When a Si atom (in SiH; bonded to H, and to 2 Ru of the surface) of reacted SiH2I2 (split into SiH (on Ru), H (on Ru), I (on Ru) and I (on Al and Ru)) on clean (110) surface of RuAl (coverage 1.00 per nm²) is calculated with r2SCAN+rVV10 (remark: other products may be lower), the internuclear distance of the silicon-hydrogen bond is 1.49 Å, the length of the shortest bond from silicon to surface ruthenium is 2.23 Å, the max. Si-Ru bond length (adsorbate-substrate) is 2.29 Å and the vertical distance above the highest heavy atom of the adsorbate-free surface is 1.8 Å. We ran ωB97M-V without VV10//ωB97X-D3(BJ) on gaseous MoO2(OiPr) (name: isopropoxodioxomolybdenum) and found that its μ is 4.28 D.